{"formula": "zinc-blende BAs", "case": "point defect Niᵢ, in the energetically most favorable arrangement on its migration route", "xc": "GGA-PBEsol", "remark": "not checked against measurements", "elastic dipole P at charge 0, with Pij = P δij (positive for expansion of the host) [eV]": 6.9}
{"formula": "CaF₂", "sg": "Fm3̄m, #225", "case": "point defect Hfᵢ, in the energetically most favorable arrangement on its migration route", "xc": "r²SCAN", "remark": "a rival form or path lies close; the supercell may bias an open shell's anisotropy; not checked against measurements", "triply degenerate eigenvalue of the elastic dipole tensor (q = +2, EF = Ev, > 0 for dilatation of the crystal) [eV]": 12.8}
{"formula": "zinc-blende ZnS", "sg": "F-43m", "case": "vanadium (V, which isn't a vacancy) on Zn's site, in its lowest form at each charge", "xc": "HSE", "remark": "not checked against measurements", "triply degenerate eigenvalue of the elastic dipole tensor (q = +1, EF = Ev, > 0 for dilatation of the crystal) [eV]": 2.4}